Computed values

wurtzite AlN (P63mc), Ge on Al's site next to Zr on Al's site, charge -1, spin 1/2, about Cs symmetry by HSE06 → total aluminum spin population 0.15 electrons, total germanium spin population 0.13 electrons, total nitrogen spin population 0.25 electrons, total zirconium spin population 0.48 electrons